Computed values

compound	symmetry	functional	ε″ (interband, 3 eV)	ε″ (interband, 5 eV)
Ba2PdSn6	P-3m1	r2SCAN	14	6.2